Computed values

WC gives rhombohedral CaLi4P2 [R-3m, no. 166] a theoretical lowest direct bandgap of 2.050 eV.
TM predicts that ThSi2-type uranium disilicide has a DOS within ~0.2 eV of E_F of 1.580 states/eV per atom.
RPA@r2SCAN predicts that cubic LiYRhSb [F-43m, no. 216] has an E_f of -0.9 eV per atom.
MACE-MPA-0 (machine-learned potential) predicts that tetragonal LaHgGa2Al4 [P4/mmm, no. 123] (remark: doubtful: it relaxed to a cell whose proportions differ from the given one's by over 8%) has an E_f of -0.3 eV per atom.
vdW-DF-C09 predicts that Sc4CSeS2 [Cmme] has a DOS within ~0.4 eV of E_F of 0.367 states/eV per atom.
rSCAN gives scheelite-type potassium pertechnetate [I41/a, no. 88] ((001) in-plane biaxial strain of -1.6%) (remark: doubtful) a hole effective mass m_h* harmonically averaged over directions of 4.519 m_0.
HSE12 predicts that orthorhombic Au4CuGa [Cmmm, no. 65] (remark: doubtful: it relaxed to a cell whose proportions differ from the given one's by over 8%) has a V/N of 16 Å^3/atom.
PBEsol+D3 predicts that Rb3Cl2Br [P-3m1] has a frequency of the lowest Γ-point optical mode (negative values denote imaginary frequencies) of 49.93 cm-1.
DFT (PBEsol) predicts that monoclinic NaCP [Cm, no. 8] (external pressure of 0.5 GPa) has a CBM effective mass of 0.45 m_0.
MACE-MPA-0+D3(BJ) (machine-learned potential) gives monoclinic Li2SrCaMg2Si2N6 [C2, no. 5] an E_f of -1.2 eV per atom.
hybrid DFT (HSE06) gives triclinic V2WO8 [P1, no. 1] (50% unlike-species pairs, Cm ordering) a theoretical band gap of 1.5 eV.
OFR2 gives tetragonal AlSi4Mo5 [P4/mmm, no. 123] a DOS within ~0.2 eV of E_F of 1.125 states/eV per atom.